LuCdO(BO₃) (Pnma, #62)
functional: r2SCAN meta-GGA
theoretical E_gap: 3.3 eV